{"compound": "huntite-type ErFe₃(BO₃)₄", "space_group": "R32, no. 155", "method": "r2SCAN+U and HSE06", "wavenumber ν̃ of the most intense IR line [1/cm]": 1234, "integrated molar absorption coefficient of the strongest IR band [km/mol]": 9980, "infrared intensity sum [km/mol]": 21858, "highest polar LO phonon frequency [1/cm]": 1428}
{"compound": "tetragonal Ag₂MgGeS₄", "space_group": "I-4, no. 82", "method": "r²SCAN", "wavenumber ν̃ of the most intense IR line [1/cm]": 335, "integrated molar absorption coefficient of the strongest IR band [km/mol]": 706, "infrared intensity sum [km/mol]": 2222, "highest polar LO phonon frequency [1/cm]": 411}